First-principles data

ordered Al0.75Ga0.25Sb (space group P-43m) by PBEsol -> highest zone-centre vibration of the computed cell 327.8 cm⁻¹, energy of mixing from GaSb and AlSb in the F-43m structure 3.070 meV/atom